DFT results

HSE06 (relaxed in HSE06) + transition-state theory with r2SCAN prefactors gives V_O in a-In-Ga-Zn-O (In:Ga:Zn = 4:2:3) (mean over samples) (remark: a learned potential made the glass; not checked against measurements) an activation energy for defect diffusion (charge +2, 100–400 °C) of 1.40 eV.

DD-PBE0 + transition-state theory with r2SCAN prefactors predicts that V_O in a-In-Ga-Zn-O (In:Ga:Zn = 1:3:2) (168-atom sample no. 4) (remark: a learned potential made the glass; not checked against measurements; corrected for the glass's own relaxation) has an activation energy for defect diffusion (charge +2, 100–400 °C) of 1.62 eV and a log10 of the diffusion pre-exponential factor D0 in cm²/s, charge state +2, 100 to 400 °C of -0.8.

HSE06 (relaxed in HSE06) + transition-state theory with r2SCAN prefactors gives H interstitial in low-density amorphous InGaZnO4 (4.75 g/cm³) (mean over samples) (remark: a learned potential made the glass; the activation energy is too high, to judge by measurements) an activation energy for defect diffusion (charge +1, 100–400 °C) of 1.50 eV.

DD-PBE0 + transition-state theory with r2SCAN prefactors predicts that interstitial H in non-crystalline In-Ga oxide of metal ratio In:Ga = 2:1 (180-atom sample no. 2) (remark: a learned potential made the glass; the activation energy is too high, to judge by measurements) has an activation energy for defect diffusion (charge +1, 100–400 °C) of 1.13 eV and a log10 of the diffusion pre-exponential factor D0 in cm²/s, charge state +1, 100 to 400 °C of -1.6.

HSE06 (relaxed in HSE06) + transition-state theory with r2SCAN prefactors predicts that O-site vacancy in 2:1 In:Zn amorphous oxide (cation atomic ratio) (168-atom sample no. 6) (remark: a learned potential made the glass; not checked against measurements) has an activation energy for defect diffusion (charge +2, 100–400 °C) of 0.90 eV and a log10 of the diffusion pre-exponential factor D0 in cm²/s, charge state +2, 100 to 400 °C of -1.5.

HISS + transition-state theory with r2SCAN prefactors predicts that an O vacancy in amorphous In-Ga-Zn oxide (In:Ga:Zn = 4:1:1) (174-atom sample no. 5) (remark: a learned potential made the glass; not checked against measurements; a lower path may be missing) has an activation energy for defect diffusion (charge +2, 100–400 °C) of 1.72 eV and a log10 of the diffusion pre-exponential factor D0 in cm²/s, charge state +2, 100 to 400 °C of -0.7.

HSE06 (relaxed in HSE06) + transition-state theory with r2SCAN prefactors predicts that O-site vacancy in 1:1 In:Ga amorphous oxide (cation atomic ratio) (180-atom sample no. 1) (remark: a learned potential made the glass; not checked against measurements; the highest saddle's energy is only estimated) has an activation energy for defect diffusion (charge +2, 100–400 °C) of 1.37 eV and a log10 of the diffusion pre-exponential factor D0 in cm²/s, charge state +2, 100 to 400 °C of -1.9.

DD-PBE0 + transition-state theory with r2SCAN prefactors gives O-site vacancy in 1:3 In:Zn amorphous oxide (cation atomic ratio) (153-atom sample no. 5) (remark: a learned potential made the glass; not checked against measurements) an activation energy for defect diffusion (charge +2, 100–400 °C) of 1.17 eV and a log10 of the diffusion pre-exponential factor D0 in cm²/s, charge state +2, 100 to 400 °C of -0.4.

HSE06 + transition-state theory with r2SCAN prefactors predicts that interstitial H in amorphous In-Ga-Zn oxide (In:Ga:Zn = 5:1:3) (168-atom sample no. 4) (remark: a learned potential made the glass; the activation energy is too high, to judge by measurements) has an activation energy for defect diffusion (charge +1, 100–400 °C) of 1.30 eV and a log10 of the diffusion pre-exponential factor D0 in cm²/s, charge state +1, 100 to 400 °C of -2.2.

r2SCAN + transition-state theory gives an O vacancy in amorphous In-Ga-Zn oxide (In:Ga:Zn = 2:3:1) (174-atom sample no. 1) (remark: a learned potential made the glass; not checked against measurements) an activation energy for defect diffusion (charge +2, 100–400 °C) of 1.69 eV and a log10 of the diffusion pre-exponential factor D0 in cm²/s, charge state +2, 100 to 400 °C of -0.8.

HSE06 (relaxed in HSE06) + transition-state theory with r2SCAN prefactors gives an O vacancy in amorphous Ga2O3 (mean over samples) (remark: a learned potential made the glass; not checked against measurements) an activation energy for defect diffusion (charge +2, 100–400 °C) of 1.69 eV.

DD-PBE0 + transition-state theory with r2SCAN prefactors predicts that O-site vacancy in 2:1 Ga:Zn amorphous oxide (cation atomic ratio) (mean over samples) (remark: a learned potential made the glass; not checked against measurements) has an activation energy for defect diffusion (charge +2, 100–400 °C) of 1.64 eV.